orthorhombic Ti3Pt2PdZn2Al (010) (space group Amm2), 12.8 Å film by MACE-MPA-0 (machine-learned potential) → surface energy 1.95 J/m2
tetragonal Sc5RuAl4 (110) (space group P4/mmm), 7.0 Å film by GGA-PBEsol → surface energy 1.65 J/m2
rhombohedral Ti4CuAl3 (11-20) (space group R3m), 4.3 Å film by r²SCAN → surface energy 1.68 J/m2
orthorhombic Mn2Fe2Co3 (100) (space group Imm2), 3.6 Å film by r²SCAN (remark: doubtful: it includes the strain energy of another functional's geometry) → surface energy 1.85 J/m2
tetragonal TiVC (110) (space group I4_1md), 8.5 Å film by mBEEF (remark: doubtful: it includes the strain energy of another functional's geometry) → surface energy 2.07 J/m2
AuCu3Sn2Bi2 (space group P3m1), (11-20) surface, 6.4 Å film by GGA-PBEsol → surface energy 0.79 J/m2
UMoC2 (space group Pnma), (001) surface, 11.0 Å film by rVV10 (remark: doubtful: it includes the strain energy of another functional's geometry) → surface energy 3.17 J/m2
tetragonal MnCoNi2 (100) (space group I4/mmm), 5.2 Å film by HSE (remark: doubtful: it includes the strain energy of another functional's geometry) → surface energy 1.43 J/m2
monoclinic K2CaBr4 (100) (space group C2/m), 18.3 Å film by r²SCAN+D3(BJ)-ATM → surface energy 0.22 J/m2
tetragonal Sc5RuPd4 (110) (space group P4/mmm), 9.1 Å film by r²SCAN+SOC (remark: doubtful: it includes the strain energy of another functional's geometry) → surface energy 1.46 J/m2
Li2BrI (space group I-42d), (110) surface, 10.7 Å film by LDA (remark: doubtful: it includes the strain energy of another functional's geometry) → surface energy 0.22 J/m2
orthorhombic dicalcium stannate (Ca2SnO4) (space group Pbam), (100) surface, 5.7 Å film by rigid-ion Morse (force field) → surface energy 1.72 J/m2
ScAl2Si2 (space group P-3m1), (0001) surface, 6.2 Å film by LDA → surface energy 1.14 J/m2
tetragonal UCu2Ge2 (100) (space group I4/mmm), 7.9 Å film by PBEsol+SOC → surface energy 1.81 J/m2
Ba2Sr8Mg (space group C2/m), (001) surface, 8.7 Å film by HSE12s (remark: doubtful: it includes the strain energy of another functional's geometry) → surface energy 0.44 J/m2
rhombohedral Sc2PAs (11-20) (space group R-3m), 3.8 Å film by MACE-MPA-0 (machine-learned potential) → surface energy 1.12 J/m2